Computed values

HSE predicts that scheelite-type cesium pertechnetate in I41/a has a heat of formation of -1.8 eV/atom.